Computed values

[r²SCAN] NaCuTe (P4/nmm), neutral Na vacancy, Na-rich: ΔEf = 1.4 eV
[r2SCAN+rVV10] GeS7Sb4(001) (P2_1/m), terminated by S over Ge and, on the other side, terminated by S over Sb: γ_avg = 0.21 J/m2, mean direction-averaged surface stress (tensile positive) = 0.2 N/m
[r2SCAN+rVV10] AlIn2SbSe6 (C2/c): monolayer ionization energy = 5.92 eV, χ (monolayer) = 4.09 eV, overall nucleus-to-nucleus thickness of the 2D sheet = 3.46 Å, interlayer distance in the bulk crystal = 6.28 Å, distance of closest approach between atoms of different layers = 3.68 Å
[r²SCAN] La2O4SeSi(100) (Pbcm), terminated by Se over La: direction-averaged surface stress (tensile positive) = 1.4 N/m
[r2SCAN with HSE06 band edges] CdCN2 (cadmium cyanamide) (R-3m), Cd self-interstitial (Cd(i)) (remark: further charges may be stable): (2+/0) transition level above the valence band = 1.05 eV, (2+/0) transition level below the conduction band = 2.58 eV
[r²SCAN] Li2GeO3 (lithium metagermanate) (Cmc2_1), (100) face, terminated by Li over O: surface energy γ = 0.7 J/m2
[r2SCAN+U] ClCsMn2O7V2(001) (Pma2), terminated by Mn over Cl and, on the other side, terminated by Cs over 2 O: γ_avg = 0.49 J/m2, ESS − EV (filled surface states) = 0.35 eV, mean direction-averaged surface stress (tensile positive) = -0.7 N/m
[r2SCAN with HSE06 band edges] Bi6O15P2Zn (C2), Bi antisite on the Zn site (Bi(Zn)) (remark: further charges may be stable): (3+/+) transition level above the valence band = 1.05 eV, (3+/+) transition level below the conduction band = 3.01 eV
[HSE] Cd2ZnSe3 (Imm2), N on Se's site, site 2b at 0 0.5 0.72 (remark: further charges may be stable): (0/-) acceptor level above the valence band = 0.06 eV, (0/-) acceptor level below the conduction band = 1.65 eV
[r²SCAN] Ni3Ta(001) (Pmmn), terminated by 2 Ni over Ni: surface energy γ = 2.4 J/m2
[r²SCAN] YbSn3 (Pm-3m), (110) surface, ending in half a plane of YbSn over 2 Sn: direction-averaged surface stress (tensile positive) = 0.8 N/m
[r2SCAN+rVV10 with HSE06 band edges] niobium trisulfide-I, Br substituting for S (Br(S)), 2i, frac. coords. 0.04 0.13 0.84, growth conditions minimizing the defect's E_form: E_form (EF at midgap) = 1.64 eV